When Y3PtAl3Si2 (P-62m, No. 189) is calculated with r²SCAN, the mean interband ε2 from 800 to 2500 nm is 16.
When Ca3Cu3(PO4)4 (P21/c, No. 14) is calculated with r²SCAN, the bulk over shear modulus is 1.74, the longitudinal sound speed is 6.09 km/s, the transverse sound speed is 3.48 km/s, the mean sound speed is 3.86 km/s, the Debye temperature is 499 K and the minimum lattice thermal conductivity is 1.4 W/(m K).
When KGdMo2O8 (P-1, No. 2) is calculated with r²SCAN, the mean electron effective mass is 19.00 electron masses.
When BaCe2ZnP4 (Cmcm, No. 63) is calculated with r²SCAN+rVV10, the nearest neighbours (Zn–P) is 2.36 Å, the nearest neighbours (Ce–P) is 2.78 Å and the nearest neighbours (Ba–P) is 3.20 Å.
When CdS (I4/m) is calculated with r²SCAN+rVV10, the field gradient Vzz (Cd) is 9.00 ×10²¹ V/m², the field gradient's asymmetry (Cd) is 0.56, the field gradient Vzz (S) is 3.27 ×10²¹ V/m², the field gradient's asymmetry (S) is 0.84, the quadrupole coupling size (S) is 5.49 MHz and the highest NQR line (S) is 3.05 MHz.
When HfTiSnC (P-6m2, No. 187) is calculated with r²SCAN, the mean Bader basin volume (Hf) is 13.6 Å³, the mean Bader basin volume (Ti) is 10.1 Å³, the mean Bader basin volume (Sn) is 26.8 Å³ and the mean Bader basin volume (C) is 14.1 Å³.
When YNi4Au (F-43m) is calculated with r²SCAN, the mean Bader charge (Y) is 1.69 e, the mean Bader charge (Ni) is -0.24 e and the mean Bader charge (Au) is -0.72 e.
When NaSr3RhO6 (R-3c, No. 167) is calculated with r²SCAN, the log moment slope with log volume is 0.08 and the hydrostatic bulk modulus is 103 GPa.